Simulation summary

formula; case; theory; remark; result
amorphous Al2O3 on amorphous InGa3Zn2O8; "O atom (bonded to 1 H at 0.99 Å, 1 Al at 1.79 Å and 1 Ga at 2.04 Å; bonded to the added H; 0.8 Å into the amorphous InGa3Zn2O8 from the interface) at interstitial H (charge +1; 1.6 Å into the amorphous InGa3Zn2O8 from the interface) in a stack"; HSE06; one small model of the interface; ground-state intrinsic atomic orbital (IAO) charge on the oxygen atom -0.77 e
MgO; nearest-neighbor N_O–Li_Mg pair, charge-state-specific ground-state geometry; DD-r²SCAN; "the supercell may bias an open shell's anisotropy; not checked against measurements"; "lowest principal value of the defect elastic dipole, q = +3, Fermi energy at the valence-band maximum (expansion positive) 9.9 eV; middle principal elastic dipole moment at charge +3, Fermi level at VBM (sign convention: positive expands the crystal) 13.3 eV; maximum eigenvalue of the elastic dipole tensor Pij for q = +3 and EF = E_VBM (positive = expansive) 25.7 eV"